First-principles data

A Zr atom (bonded to 5 O at 2.01 to 2.12 Å; 3.6 Å from the defect's centre; 0.8 Å into the amorphous ZrO2 from the interface) at an O vacancy (charge +2; 4.1 Å into the amorphous ZrO2 from the interface) in a stack of amorphous ZrO₂ film on amorphous Al₂O₃ was studied in HSE06 (remark: one small model of the interface; includes a wider rearrangement of the stack), where its intrinsic-atomic-orbital (IAO) charge of Zr (ground state) equals 1.71 e. a single Ti adatom on 3% biaxially tensile-strained Ta(110) was studied in PBEsol (remark: the same calculation in r2SCAN+rVV10 missed its lab check on metal adatoms; functionals disagree on its spin), where its adsorption energy from the free atom (negative if bound) equals -5.367 eV.